Calculated properties

At the PBEsol level, the neutral La self-interstitial (La<sub>i</sub>) in LaRuIrP<sub>2</sub> [P4/nmm] (30-atom simulation cell) shows an average DOS within approximately ±0.4 eV of the Fermi level of 0.387 states/eV per atom.

At the PBEsol level, Zn substituting for Al (next to 4 Rh and 4 Ru) in RuRhCoAl3 [P4mm] (1 in 12) shows an average DOS within approximately ±0.4 eV of the Fermi level of 0.488 states/eV per atom.